Calculated properties

gas-phase dissociative ionization e⁻ + Ru(C6H6)(chd) → Ru(C6H6)⁺ + chd + 2 e⁻, chd: 1,3-cyclohexadiene; PBE0-D3(BJ)//ωB97X-D3(BJ) (remark: not checked against measurements); thermochemical onset at 0 K: 9.78 eV
amorphous phosphosilicate with a 1:8 phosphorus-to-silicon atom ratio (represented by Si32P4O74), reaction P=O + HF → P(F)-OH of one molecule with one P=O bond, at one 1.46 Å P=O bond of the attacked PO4 unit, selected for low transition-state energy, the doubly bonded O bound to 1 P; r2SCAN+rVV10 (remark: this method missed its lab check on reaction energies; the glass is a bond-switching model); ΔrE relative to the infinitely separated molecule and glass, negative if exoergic: -0.19 eV